When an O atom (bonded to 2 In and 1 Ga at 1.87 to 2.08 Å) in non-crystalline In–Ga–Zn oxide with [In]:[Ga]:[Zn] = 3:1:1 (defect-free quenched configuration #6) is calculated with LAK on r2SCAN geometries (remark: such values missed their lab check; a learned potential made the glass), the oxygen-17 quadrupolar coupling C_Q is 3.45 MHz.
We ran DFT-HSE06 on the Zn_{Ti} defect in anatase titanium(IV) oxide (space group I4_1/amd) (net spin moment: 1 μB for charge -1, 0 μB for charge -2) (remark: one charge is never the lowest (negative U); such values missed their lab check) and found that its effective phonon energy at charge -1, -1/-2 configuration coordinate is 38 meV, its Franck–Condon shift dFC in charge state -2, from the geometry of charge state -1 is 1.56 eV, its Huang–Rhys factor in charge state -2, starting from the geometry of charge state -1 is 33, its effective phonon energy at charge -2, -1/-2 configuration coordinate is 44 meV and its FWHM at 0 K of the luminescence from electron capture by a centre of charge -1 is 0.62 eV.
We ran DFT-r2SCAN on a Zn atom (neighbours O at 2.00, 2.03, 2.07 and 2.19 Å; H at 1.78 Å; nearest metal Ga at 2.87 Å; 1.78 Å from the defect) at an O vacancy holding one H (charge 0; as H on metal; the missing O was bonded to 1 Ga and 2 Zn; nearest metals Zn at 1.6 Å, Zn at 1.8 Å, Ga at 2.2 Å, Zn at 3.3 Å and Ga at 3.3 Å) in amorphous InGaZnO4 of low density (5.53 g/cm³) (remark: not checked against measurements; a learned potential made the glass; the isotropic part lacks core polarization; this form is never the stable one in HSE06) and found that its isotropic HFCC of ⁶⁷Zn is 43.8 MHz, its smallest-magnitude principal component of the zinc-67 hyperfine interaction is 41.3 MHz, its ⁶⁷Zn HFC tensor principal value of intermediate magnitude is 42.0 MHz and its principal ⁶⁷Zn HFCC (largest in magnitude) is 48.1 MHz.
We ran DFT-HSE06 on F_{i}–Nb_{Hf} in baddeleyite-type hafnium(IV) oxide (charge +1, spin 1/2, about C1 symmetry, nucleus: Hf with 7 O at 2.06 to 2.27 Å and 1 F at 2.23 Å, 2.2 Å from the atom with the most spin) and found that its N↑ − N↓ in the atom's Voronoi cell is -0.003 electrons and its d contribution to the site's PAW-sphere spin magnetisation is -0.003 electrons.
When the Sb_{Y} defect in C-type yttrium sesquioxide (charge +1, spin 1/2, on the Y site with 6 O at a mean 2.28 Å, about C3 symmetry, nucleus: Sb with 6 O at 2.12 to 2.22 Å, part of the defect and with the most spin) is calculated with DD-PBE0 on HSE06 geometries (remark: this charge is never the stable one), the ¹²¹Sb nuclear quadrupole coupling constant is -45.3 MHz and the N↑ − N↓ in the atom's Voronoi cell is 0.277 electrons.
When Na/Nb co-doped CaTiO3 perovskite (1 Na replacing Ca and 1 Nb replacing Ti per 8 f.u.) (one SQS supercell relaxed to zero stress, P1 symmetry, pseudocubic a ≤ b ≤ c) is calculated with PBEsol on r2SCAN+rVV10 geometries (remark: not checked against measurements), the average oxygen Born charge along a is -3.10 e, the average O Born charge Z* parallel to b is -3.07 e and the mean O Born charge Z* parallel to the c axis is -3.03 e.
We ran ωB97M-V//ωB97X-D3(BJ) on the gas-phase dissociative electron attachment e⁻ + Zn(dmp)2 → Zn(dmp)⁻ (rearranged) + dmp (dmp: 3-dimethylaminopropyl) (remark: not checked against measurements) and found that its 0 K thermochemical threshold energy is 2.85 eV.
We ran r2SCAN+rVV10 on the band of the O-H stretch of OH bonded to Si (one mode per cell) at the reacting site after the step O-SiMe3* + AlCl3 → O-AlCl2* + SiMe3Cl (earlier: SiMe3(NMe2) binds at O-H and loses NMe2 as HNMe2) on α-cristobalite SiO2(101) surface with 4.9 single silanol groups per nm² (cell covering 1.6 square nanometres) (remark: the product may have lower forms) and found that its d_avg of the bonds involved in the stretching mode is 0.963 Å and its Cartesian spring constant between the bonded atoms along the internuclear axis is 49.4 eV/Å².